LaLu2NbO7 (Cmcm)
functional: mBJ
calculated minimum direct band gap: 3.485 eV

In2Ga3As4Sb (I-4m2)
functional: DFT (r2SCAN)
remark: doubtful: the gap is so narrow that the bands may be crossed or inverted
calculated minimum direct band gap: 0.096 eV

Cs2AgCuBr6 (I4/mmm), +3% biaxial strain in the (001) plane
functional: hybrid DFT (HSE06)
remark: doubtful
calculated minimum direct band gap: 0.592 eV

RbCl2 (I4/mmm), +1.5% biaxial strain in the (110) plane
functional: DFT (PBEsol)
calculated minimum direct band gap: 2.660 eV

C8H8OSe2 (P-1), at 2 GPa
functional: DFT (LDA)
calculated minimum direct band gap: 1.790 eV

Ga3Al2P2Sb3 (I-4m2)
functional: hybrid DFT (HSE06)
calculated minimum direct band gap: 0.909 eV

gamma-SeO2, +5.4% shear strain between [001] and [100]
functional: r2SCAN+D3(BJ)
calculated minimum direct band gap: 4.204 eV

Li3PSe4 (Pmn2_1), -1.6% biaxial strain in the (010) plane
functional: hybrid DFT (HSE06)
calculated minimum direct band gap: 2.965 eV
energy difference ΔE with respect to the unstrained lattice: 1.564 meV/atom
average in-plane stress (tensile positive): -0.676 GPa